{"formula": "Pt2AuCu(10-10) slab", "sg": "R-3m", "case": "8.0 Å thick film", "xc": "r²SCAN", "electronic DOS in a window of about ±0.2 eV centered on the Fermi energy [states/eV per atom]": 0.737}
{"formula": "Sc6Au5Ag", "sg": "Cmmm", "case": "(010) surface, 7.2 Å film", "xc": "PBEsol", "electronic DOS in a window of about ±0.2 eV centered on the Fermi energy [states/eV per atom]": 1.063}
{"formula": "L21 ScNi2Ga(110) slab", "case": "6.3 Å thick film", "xc": "HSE06", "electronic DOS in a window of about ±0.2 eV centered on the Fermi energy [states/eV per atom]": 0.506}
{"formula": "PdSnSe3", "sg": "P21/m", "case": "sheet, number of layers: 1", "xc": "r2SCAN+D3(BJ)-ATM", "remark": "doubtful: the k-mesh, or the interpolation on it, may be too coarse", "electronic DOS in a window of about ±0.2 eV centered on the Fermi energy [states/eV per atom]": 0.357}
{"formula": "Ca2Mg6Y(10-10) slab", "sg": "P6/mmm", "case": "7.9 Å thick film", "xc": "PBEsol", "remark": "doubtful", "electronic DOS in a window of about ±0.2 eV centered on the Fermi energy [states/eV per atom]": 1.138}
{"formula": "Ca3PtGa3Sn2", "sg": "P-62m", "xc": "r2SCAN+SOC", "electronic DOS in a window of about ±0.2 eV centered on the Fermi energy [states/eV per atom]": 0.305}
{"formula": "MoRu4Co(11-20) slab", "sg": "P-6m2", "case": "6.7 Å thick film", "xc": "r2SCAN+rVV10", "electronic DOS in a window of about ±0.2 eV centered on the Fermi energy [states/eV per atom]": 1.039, "spin polarisation of the electronic states near the Fermi level [%]": 6.47, "largest on-site spin moment [Bohr magnetons]": 2.148}
{"formula": "TiFeCoSn", "sg": "F-43m", "case": "(110) surface, 8.5 Å film", "xc": "SOGGA", "electronic DOS in a window of about ±0.2 eV centered on the Fermi energy [states/eV per atom]": 1.064, "spin polarisation of the electronic states near the Fermi level [%]": -24.55, "largest on-site spin moment [Bohr magnetons]": 2.312}
{"formula": "Hf2RuSi2", "sg": "P4/mbm", "case": "(100) surface, 15.6 Å film", "xc": "HSE12s", "electronic DOS in a window of about ±0.2 eV centered on the Fermi energy [states/eV per atom]": 0.394}
{"formula": "HfZr2N(11-20) slab", "sg": "R-3m", "case": "4.8 Å thick film", "xc": "r²SCAN", "electronic DOS in a window of about ±0.2 eV centered on the Fermi energy [states/eV per atom]": 0.935}
{"formula": "Zr2N(101) slab", "sg": "I41/amd", "case": "8.1 Å thick film", "xc": "r2SCAN+rVV10", "electronic DOS in a window of about ±0.2 eV centered on the Fermi energy [states/eV per atom]": 0.949}
{"formula": "Pt3Ga", "sg": "I4/mcm", "case": "(101) surface, 6.7 Å film", "xc": "rev-vdW-DF2", "electronic DOS in a window of about ±0.2 eV centered on the Fermi energy [states/eV per atom]": 0.886}
{"formula": "Sc4WRu5", "sg": "P4/mmm", "case": "(110) surface, 8.9 Å film", "xc": "HSE06", "electronic DOS in a window of about ±0.2 eV centered on the Fermi energy [states/eV per atom]": 0.501}
{"formula": "TaMoSe4", "sg": "Pmma", "case": "sheet, N = 2 layers", "xc": "r2SCAN+rVV10+SOC", "electronic DOS in a window of about ±0.2 eV centered on the Fermi energy [states/eV per atom]": 0.510}
{"formula": "Ca3Pd4Bi2", "sg": "C2/m", "case": "(110) surface, 8.4 Å film", "xc": "r2SCAN+SOC", "electronic DOS in a window of about ±0.2 eV centered on the Fermi energy [states/eV per atom]": 0.461}
{"formula": "L12 CrPt3(311) slab", "case": "5.8 Å thick film", "xc": "vdW-DF-cx", "electronic DOS in a window of about ±0.2 eV centered on the Fermi energy [states/eV per atom]": 1.214, "spin polarisation of the electronic states near the Fermi level [%]": 46.26, "largest on-site spin moment [Bohr magnetons]": 3.085}